DFT results

With r²SCAN, we obtain for ferroelectric RbH₂PO₄ (Fdd2, #43) a rms displacement at 298 K (P, a) of 0.122 Å, a rms displacement at 298 K (P, b) of 0.120 Å, a rms displacement at 298 K (P, c) of 0.118 Å, a rms displacement at 298 K (O, a) of 0.141 Å, a rms displacement at 298 K (O, b) of 0.140 Å and a rms displacement at 298 K (O, c) of 0.148 Å.

With r²SCAN, we obtain for the 193Ir Mössbauer spectrum of ScCoIrAl (F-43m) a quadrupole splitting (Ir) of 0.50 mm/s, a field gradient Vzz (Ir) of 3.26 ×10²¹ V/m² and a field gradient's asymmetry (Ir) of 0.00.

Calculations on half-Heusler DyNiSb with r²SCAN yield an electron polaron mass of 0.72 m_e.

With r2SCAN with spin–orbit coupling, we obtain for Zr2CoPdCu2In2 (P-4m2) a magnetic anisotropy constant of 0.019 MJ/m³ and a magnetic anisotropy energy of 0.015 meV per magnetic atom.

With r2SCAN with HSE06 band edges, we obtain for an Al-for-In substitution in Rh2O3(II)-type In₂O₃ (in the growth that favours it most) (remark: further charges may be stable) a formation energy with Fermi level in mid gap of 1.10 eV.

Calculations on electron transport in CaBi₂Se₄ (R-3m, #166) with HSE06 with spin–orbit coupling yield a highest power factor over relaxation time (600 K) of 6.3 ×10¹⁰ W/(m K² s) and a highest power factor over relaxation time (900 K) of 13 ×10¹⁰ W/(m K² s).

With r2SCAN+rVV10 with HSE06 band edges, we obtain for the cubic ZnTe(110)/cubic TlBr(100) heterointerface (remark: this method missed its lab check) a conduction offset (film less substrate) of -0.09 eV.

Calculations on Pd on Ti's site in amorphous TiO2 with HSE (remark: this method missed its lab check; a learned potential made the glass; only 3 of 6 sites gave a value) yield a standard deviation over sites of the vertical level above valence band (charge -2 to -3) of 0.27 eV.

With HSE, we obtain for a vacancy on the Mg sublattice in ordered MgTe₀.₅Se₀.₅ (Cm, #8) (site 2a at 0.23 0 0.74) (remark: further charges may be stable) a transition level above valence band (+2/0) of 0.63 eV, a transition level below conduction band (+2/0) of 2.39 eV, a transition level above valence band (0/-1) of 1.07 eV and a transition level below conduction band (0/-1) of 1.94 eV.

With r²SCAN, we obtain for Na₃LiP₂O₇ (C222₁, #20) (at 300 K) a tunnelling percent of conductivity of 49.

Calculations on ZrFeRh₄Zn₂ (P4/mmm, #123) with r2SCAN with spin–orbit coupling yield an orbital moments (spins along c, Fe) of 0.058 μB, an orbital moments (spins along c, Rh) of 0.020 μB, an orbital moments (spins along a, Fe) of 0.061 μB and an orbital moments (spins along a, Rh) of 0.018 μB.

With r2SCAN with spin–orbit coupling, we obtain for electron transport in Ba₂ZnO₃ (C2/c, #15) a highest power factor over relaxation time (300 K) of 6.0 ×10¹⁰ W/(m K² s).

With r²SCAN, we obtain for Ba₂Sr₆Au (Fm-3m, #225) a spin polarisation of current of 31 %.

With r2SCAN+rVV10, we obtain for recoil-free γ-ray resonance absorption by iridium-193 in La₃IrSb (Pnma, #62) a quadrupole splitting (Ir) of -3.69 mm/s, a field gradient Vzz (Ir) of -22.6 ×10²¹ V/m² and a field gradient's asymmetry (Ir) of 0.61.

With r²SCAN, we obtain for Sc₃AuGa₂ (P4/mmm, #123) a field gradient Vzz (Au) of -1.14 ×10²¹ V/m², a field gradient's asymmetry (Au) of 0.00, a quadrupole coupling size (Au) of 15.0 MHz and a highest NQR line (Au) of 7.52 MHz.

Calculations on Ca₄Pt₃Au (Pmm2, #25) with r²SCAN yield a field gradient Vzz (Au) of 19.9 ×10²¹ V/m², a field gradient's asymmetry (Au) of 0.38, a quadrupole coupling size (Au) of 263 MHz and a highest NQR line (Au) of 135 MHz.

With r2SCAN with HSE06 band edges, we obtain for Ba on the Na site in NaBa₄Sb₃O₁₂ (Im-3m, #229) (in the growth that favours it most) (remark: further charges may be stable) a formation energy with Fermi level in mid gap of 0.02 eV.

With r2SCAN with spin–orbit coupling, we obtain for FeAu8 (I4/mmm) an orbital moments (spins along [0 0.54 1], Fe) of 0.006 μB and an orbital moments (spins along [0 −0.38 1], Fe) of -0.006 μB.

Calculations on tavorite-type Fe(SO₄)F (C2/c, #15) with r2SCAN+U yield a rms displacement at 298 K (O, a) of 0.109 Å, a rms displacement at 298 K (O, b) of 0.097 Å, a rms displacement at 298 K (O, c) of 0.108 Å, a rms displacement at 298 K (F, a) of 0.119 Å, a rms displacement at 298 K (F, b) of 0.109 Å and a rms displacement at 298 K (F, c) of 0.119 Å.

Calculations on MoAt₃ (P6₃/mcm, #193) with r²SCAN (remark: With all its spins parallel, the crystal lies 187 meV per spin above this order in r2SCAN+rVV10, which is far more than in the model. So its spins don't follow the model, and none of these values can be relied on) yield a mean field temperature of 401 K and a Curie Weiss temperature of -199 K.

With r2SCAN with spin–orbit coupling, we obtain for BaYCuTe₂S (Cmcm, #63) (remark: The undoped crystal's own electrons and holes change the coefficient by 10 μV/K or more up to 10¹⁹ per cm³ at 900 K, and the second set's often at heavier doping and lower temperature too. Those values hang on the gap, and on giving electrons and holes the same relaxation time. r2SCAN usually makes a gap too narrow. HSE06 gives these bands a gap of 1.06 eV) a undoped carriers of each sign (300 K) of 1.7e+13 per cm³.

With HSE, we obtain for BiCo₂O₆ (P-31m, #162) a theoretical band gap of 0.7 eV.

Calculations on NiIr₃ (R-3m, #166) with r2SCAN with spin–orbit coupling yield an orbital moments (spins along a, Ni) of 0.024 μB.

With HSE06 with spin–orbit coupling, we obtain for TeSe (P1, #1) a undoped Seebeck coefficient (best conducting, 600 K) of 61 μV/K, a undoped Seebeck coefficient (second, 900 K) of 23 μV/K and a undoped Seebeck coefficient (third, 900 K) of -31 μV/K.

Calculations on Fe on Ca's site in SrCa3O4 (Pm-3m) with r2SCAN with HSE06 band edges yield a transition level above valence band (+3/+2) of 0.04 eV, a transition level below conduction band (+3/+2) of 4.99 eV and a transition level above valence band (+2/+1) of 0.92 eV.

Calculations on electron transport in Ti₂InC MAX phase with HSE06 with spin–orbit coupling yield a Seebeck coefficient at 300 K (doping 1e+18 per cm³) of 8 μV/K, a Seebeck coefficient at 300 K (doping 1e+19 per cm³) of 8 μV/K and a Seebeck coefficient at 300 K (doping 1e+20 per cm³) of 8 μV/K.

With r²SCAN, we obtain for NbRu₅Si₄ (P4/mmm, #123) a lowest plasmon of 23.92 eV and a width of hyperbolic range of 0.00 eV.

With r2SCAN with spin–orbit coupling, we obtain for Zr₆MnFe (Amm2, #38) a magnetic anisotropy constant of 0.041 MJ/m³ and a magnetic anisotropy energy of 0.021 meV per magnetic atom.

Calculations on a vacancy on the Ti sublattice in CaTi₂O₅ (Pbam, #55) (site 4e at 0 0 0.24) with HSE (remark: further charges may be stable) yield a transition level above valence band (+4/+3) of 0.32 eV.

Calculations on Sn on Bi's site in BiGaTeO6 (P312) (in the growth that favours it most) with r2SCAN with HSE06 band edges (remark: further charges may be stable) yield a formation energy with Fermi level at valence band top (charge +1) of 0.06 eV.

Calculations on Ca3Ir2Si4 (C2/m) with r²SCAN yield a field gradient Vzz (Ir) of -12.9 ×10²¹ V/m², a field gradient's asymmetry (Ir) of 0.67, a quadrupole coupling size (Ir) of 254 MHz and a highest NQR line (Ir) of 136 MHz.

Calculations on Na₃UGe₂Se₆ (C2/m, #12) with r2SCAN+rVV10 yield an energy above hull of 40 meV/atom.